Computed values

* RhNi (I4_1/amd): r²SCAN+rVV10 average DOS within approximately ±0.2 eV of the Fermi level 1.554 states/eV per atom, mean carrier speed at the Fermi energy 2.644 10⁵ m/s
* ZnSiSe (P3m1): r²SCAN average DOS within approximately ±0.2 eV of the Fermi level 0.299 states/eV per atom, mean carrier speed at the Fermi energy 8.824 10⁵ m/s